{"compound": "Ba2HFI2", "space_group": "#115", "system": "1/1 SL", "method": "GLLB-SC", "conduction-band effective mass [m_0]": 0.49}
{"compound": "ZnCd5SeSTe4", "space_group": "#156", "system": "1/1 SL", "method": "vdW-DF-C09", "remark": "doubtful: the gap is so narrow that the bands may be inverted", "conduction-band effective mass [m_0]": 0.06}
{"compound": "YBiIn2O6", "space_group": "#164", "system": "1/1 SL", "method": "LDA", "conduction-band effective mass [m_0]": 0.44}
{"compound": "Sr2CeZrN4", "space_group": "#10", "system": "1/1 SL", "method": "r2SCAN", "remark": "doubtful", "conduction-band effective mass [m_0]": 0.39}
{"compound": "Na2GeO3", "space_group": "Cmc21", "method": "PBEsol+D3", "conduction-band effective mass [m_0]": 0.42}
{"compound": "MgZnC2N4", "space_group": "#166", "system": "1/1 SL", "method": "PBEsol", "conduction-band effective mass [m_0]": 0.85}
{"compound": "MgCdHg2Se4", "space_group": "#25", "method": "GLLB-SC", "conduction-band effective mass [m_0]": 0.07}
{"compound": "InAlSe3", "space_group": "#160", "method": "TASK", "conduction-band effective mass [m_0]": 0.50}